Computed values

3C-SiC (space group F-43m), B on C's site next to a vacancy of C, in its lowest form at each charge by HSE06 (remark: not checked against measurements) => (+/0) defect level above the top of the valence band 2.01 eV, ∂(ε(+1/0) − E_VBM)/∂P -5 meV/GPa, d[EC − ε(+1/0)]/dP 3 meV/GPa
substitutional defect Pb_W in an unsupported 2H-WS2 sheet one monolayer thick by HSE06 (remark: such values missed their lab check) => (-/2-) defect level above the top of the valence band 2.18 eV, (-/2-) defect level below the bottom of the conduction band 0.19 eV, CTL (-1/-2) w.r.t. vacuum -3.94 eV
monoclinic HfO2 (space group P21/c), Li on Hf's site, net spin 3 μB at charge +2 and 2 μB at charge +1 by HSE06 (remark: the same atoms are lower as another defect; the spin is unsure; the host itself traps this carrier about as well) => (2+/+) defect level above the top of the valence band 0.25 eV, (2+/+) defect level below the bottom of the conduction band 5.47 eV
YAl3N4 (space group Cm), B interstitial, ordered alloy by HSE06 (remark: a lower state may be missing; the guest may have taken a host atom's site; the host's gap may be too narrow; this method missed its lab check) => (3+/+) defect level above the top of the valence band 2.58 eV, (3+/+) defect level below the bottom of the conduction band 1.16 eV
Se-site Ni in free-standing 1T-PtSe2 single layer by HSE06 (remark: an unsure charge correction; such values missed their lab check) => (-/2-) defect level above the top of the valence band 2.25 eV, (-/2-) defect level below the bottom of the conduction band -0.27 eV, CTL (-1/-2) w.r.t. vacuum -3.88 eV
β-Si3N4 (space group P63/m), interstitial Au, net spin 0 μB at charge +1 and 1 μB at charge 0 by HSE06 => (+/0) defect level above the top of the valence band 3.30 eV, (+/0) defect level below the bottom of the conduction band 2.47 eV
wurtzite BeO, F incorporated on the O sublattice by r²SCAN with HSE06 band edges (remark: the carriers may be the host's own; the host's gap may be too narrow; the carriers probably lie mostly on the host's atoms; this method missed its lab check) => (+/-) defect level above the top of the valence band 7.98 eV, (+/-) defect level below the bottom of the conduction band 1.59 eV
OH on Se's site in free-standing monolayer 1T-SnSe2 by r²SCAN+rVV10+SOC (remark: a shallow level, mostly set by the cell's size; depends on the cell's size; such values missed their lab check) => (+/0) defect level above the top of the valence band 0.74 eV, (+/0) defect level below the bottom of the conduction band 0.34 eV, CTL (+1/0) w.r.t. vacuum -5.56 eV
diamond cubic Si (space group Fd-3m), Y interstitial, M_tot = 1 μ_B at q = +2, M_tot = 2 μ_B at q = +1 by r2SCAN (remark: the spin is unsure; this method missed its lab check) => (2+/+) defect level above the top of the valence band 0.32 eV, (2+/+) defect level below the bottom of the conduction band 0.45 eV
β-Ga2O3 (space group C2/m), C on O's site next to Mg on Ga's site, in its lowest form at each charge by DD-r²SCAN (remark: the pair may not be bound; its two charges lie on unlike sites or axes; not checked against measurements) => (-/2-) defect level above the top of the valence band 4.41 eV, ∂(ε(-1/-2) − E_VBM)/∂P 27 meV/GPa, d[EC − ε(-1/-2)]/dP 18 meV/GPa
bixbyite Sc2O3, P interstitial by DD-RSH-CAM (remark: a lower state may be missing; the guest may have taken a host atom's site; the host's gap may be too wide; this method missed its lab check) => (-/3-) defect level above the top of the valence band 5.51 eV, (-/3-) defect level below the bottom of the conduction band 1.76 eV
ordered PbZr0.5Ti0.5O3 (space group R3m), Mo incorporated on the Ti sublattice by r²SCAN with HSE06 band edges (remark: less sure for a partly filled d or f shell; the host's gap is unsure) => (2+/+) defect level above the top of the valence band 2.35 eV, (2+/+) defect level below the bottom of the conduction band 1.52 eV